Task: estimate the r2SCAN+rVV10 result for an F atom (in BF2; bonded to B; one of 2 alike) of reacted BF3 (split into BF2 (on O) and F (on Si)) on a-SiO2 (4.1 OH/nm²) (at a coverage of 0.69/nm²) (remark: one small patch, and a learned potential made the glass; the surface is metastable, as it has a lower form; other products may be lower).
Answer: bond length F-B 1.32 Å and height above the adsorbate-free surface's top heavy atom -0.1 Å